r²SCAN+rVV10 run on amorphous Na2Si2O5, one He atom, at one cell's bottleneck, in a ring of 3 Na, 2 Si and 5 O atoms, centred 1.96 Å from the nearest atom of the undisturbed glass, closest contact He to Na 2.12 Å, at the transition state (remark: a learned potential made the glass) finished: highest harmonic frequency of the guest (host atoms fixed) = 540 cm-1, 2nd highest harmonic normal-mode frequency of the gas species with the glass network fixed = 290 cm-1
r²SCAN+rVV10 run on non-crystalline Ga2O3, one Ar atom, at one cell's bottleneck, in a ring of 5 Ga and 5 O atoms, centred 1.12 Å from the nearest atom of the undisturbed glass, closest contact Ar to O 2.57 Å, at the transition state (remark: a learned potential made the glass; bonds of the glass change; a lower path may be missing) finished: highest harmonic frequency of the guest (host atoms fixed) = 290 cm-1, 2nd highest harmonic normal-mode frequency of the gas species with the glass network fixed = 250 cm-1
r²SCAN+rVV10 run on non-crystalline La2Si2O7, one He atom, at one cell's bottleneck, in a ring of 4 La and 4 O atoms, centred 1.65 Å from the nearest atom of the undisturbed glass, closest contact He to O 2.08 Å, at the transition state (remark: a learned potential made the glass; bonds of the glass change) finished: highest harmonic frequency of the guest (host atoms fixed) = 670 cm-1, 2nd highest harmonic normal-mode frequency of the gas species with the glass network fixed = 310 cm-1
r²SCAN+rVV10 run on non-crystalline In2O3, one He atom, at one cell's bottleneck, in a ring of 3 In and 3 O atoms, centred 1.82 Å from the nearest atom of the undisturbed glass, closest contact He to O 2.03 Å, at the transition state (remark: a learned potential made the glass) finished: highest harmonic frequency of the guest (host atoms fixed) = 830 cm-1, 2nd highest harmonic normal-mode frequency of the gas species with the glass network fixed = 700 cm-1